First-principles data

| Compound | Case | Theory | Remark | Isotropic component of the aluminum-27 hyperfine interaction [MHz] | b(²⁷Al) = (A$_{∥}$ − A$_{iso}$)/2 [MHz] |
|---|---|---|---|---|---|
| aluminum nitride | Sc$_{\mathrm{Al}}$-Ge$_{\mathrm{Al}}$ associate, charge 0, spin 1/2, about C1 symmetry, nucleus: Al with 4 N at 1.88 to 1.89 Å, 3.17 Å from the atom with the most spin | HSE06 hybrid DFT | this charge is never the stable one; the isotropic part lacks core polarization | 31.9 | 2.05 |
| alpha-aluminum oxide | Zn$_{\mathrm{Al}}$-Hf$_{\mathrm{Al}}$ associate, charge +1, spin 1/2, about C1 symmetry, nucleus: Al with 6 O at 1.83 to 1.99 Å, 1.95 Å from the atom with the most spin | DD-PBE0 on HSE06 geometries | HSE06, which gave the structure, may spread the hole too far; the isotropic part lacks core polarization | -15.4 | 0.80 |